DFT results

Compound  System  Theory  Remark  Result
4H-silicon carbide  B_C-Be_Si associate, 4H polytype, charge -1, on the C site with 4 Si at 1.89 Å and the Si site with 4 C at 1.89 to 1.90 Å, atom: Be with 3 C at 1.80 Å, part of the defect  HSE06 ΔSCF on r2SCAN geometries  such values missed their lab check, which had only other elements  Be 1s BE shift referenced to the beryllium-on-silicon defect with charge -2 1.12 eV
gallium arsenide  Be_Ga-O_As associate, charge 0, atom: Be with 3 As at 2.21 Å, part of the defect  HSE06 ΔSCF on r2SCAN geometries  such values missed their lab check, which had only other elements; one k-point can split like atoms by about 0.3 eV  Be 1s BE shift referenced to the beryllium-on-gallium defect with charge -1 0.77 eV